At the HSE06 hybrid DFT level, the point defect N_{O} in SrBe3O4 (P-62c) (Wyckoff position 6g (0.33, 0, 0)) shows a (0/2+) defect level above the top of the valence band of 1.10 eV, a (0/2+) defect level below the bottom of the conduction band of 4.62 eV, a (−/0) defect level above the top of the valence band of 2.66 eV and a (−/0) defect level below the bottom of the conduction band of 3.06 eV.
At the r²SCAN with HSE06 band edges level, the point defect Bi_{Ba} in Ba2BiSbO6 (R-3) (remark: further charges may be stable) shows a (0/+) defect level above the top of the valence band of 1.96 eV and a (0/+) defect level below the bottom of the conduction band of 0.91 eV.